Mn2Ge in P6_3/mmc by MS1 -> magnetic moment per atom 2.0 μ_B/atom
CuInGa4O8 in F-43m by BEEF-vdW -> magnetic moment per atom 0.0 μ_B/atom